DFT results

Calculations on Li2MgGeTe4 (space group I-4) with DFT-r2SCAN (remark: without LO-TO splitting) yield a highest Γ-point phonon frequency of 328 cm⁻¹. With SevenNet-l3i5 (machine-learned potential), we obtain for MgLa2O2 (space group I4/mmm, #139) an enthalpy of formation of -2.26 eV atom⁻¹.